DFT results

When a Si dangling bond (backed by three O) with added H near the interface of SiO2 on Si(001) (3.1 Å into the amorphous SiO2 from interface 1) is calculated with HSE06 hybrid DFT (remark: one site in one model; a lower structure may be missing; the defect moves or rebonds away from this site; this method missed its lab check), the binding energy (positive if bound) relative to interstitial H 2.3 Å into the amorphous SiO2 (Fermi level at the CBM of Si) is 3.26 eV.